According to r2SCAN+rVV10, Fe1 O1 Te1 (Pmma, orthorhombic) has a calculated band gap of 0.00 eV.
According to r2SCAN+rVV10, Ag1 S1 Sb1 Se1 (R3m, rhombohedral) has a calculated band gap of 1.32 eV.